First-principles data

With DFT-PBEsol, we obtain for Cs2ClF (space group P4/mmm, No. 123) a crystallographic density D_x of 3.799 g/cm³, an average nearest-neighbour interatomic distance of 3.270 Å, a mean F–neighbor distance (6 nearest neighbors) of 3.271 Å and a mean Cl–neighbor distance (6 nearest neighbors) of 3.271 Å. Calculations on V_I⁰ (site 4 of 5) in AgHg2I5 (silver mercury iodide) (space group P1, No. 1) (32-atom cell, from the pure elements) with WC (remark: doubtful: it includes the strain energy of another functional's geometry) yield a defect formation enthalpy ΔH_f of 1.55 eV.